Computed values

Q: What does HSE06 on r2SCAN+rVV10 geometries give for a freestanding HfO2 membrane with (100) faces and 6 cation layers, derived from the centrosymmetric Pbcn polymorph (hkl for a 4.9 × 5.7 × 5.2 Å cell, ε_biax = -1.5%, bare) (remark: this method missed its lab check; the k-mesh can miss a band edge)?
A: The IE from the bulk valence band edge (two-face mean) is 8.76 eV.